Simulation summary

According to r2SCAN+rVV10, CoIn₄ in P4/mmm, no. 123 has a net transport spin polarization along the majority-spin direction of 0.00 %, a root mean square Fermi velocity of 6.21 10⁵ m/s, a smallest principal plasma frequency of 3.92 eV, a resistivity–mean free path product of 13.2 10⁻¹⁶ Ω m², a ρλ along the best axis of 11.1 10⁻¹⁶ Ω m² and a worst-axis ρλ product of 21.1 10⁻¹⁶ Ω m².

At the r2SCAN+rVV10 level, Ba3GeO in Pnma shows a volumetric mass density of 5.46 g/cm^3, an energy relative to competing phases of -34 meV/atom and a cohesive energy (E_coh) of 4.28 eV per atom.

According to r2SCAN, ScNi₆Ge₄ in R3̄m, no. 166 (remark: the magnetic order is undecided) has a net spin moment of 0.09 μB per atom.

According to Boltzmann equation in r2SCAN, Sc₄GeTe₄ in C2/m, no. 12 has a r2SCAN BTE coherent share of κ_lat at room temperature of 3.00 % and a mean relative phonon linewidth at room temperature (BTE, r2SCAN) of 1.20 %.

At the r2SCAN, with a whole hole level, cristobalite-type boron orthophosphate (element: B, hole: whole) shows a position of the first maximum in the first derivative of the full-core-hole B K-edge XAS spectrum of 197.5 eV, a position of the first B K-edge XANES peak (full core hole) of 197.8 eV, a σ_abs at the first B K-edge XAS peak (FCH) of 25.793 Mb and an energy of the strongest B K-edge peak (full core hole) of 197.8 eV.

At the r2SCAN level, ZrRh in Pnma, no. 62 shows a calculated band-gap energy of 0.00 eV. In experiments on ZrRh (phase not stated), the band gap is 0 eV (a metal, no gap).

At the r2SCAN+rVV10 level, the (101̄) surface of Ba₂Cd₂As₃ in C2/m, no. 12 shows an E_surf of 0.63 J/m².

According to r2SCAN, yttrium orthoscandate (YScO₃) in P6₃cm, no. 185 has a bulk elastic modulus of 162 GPa.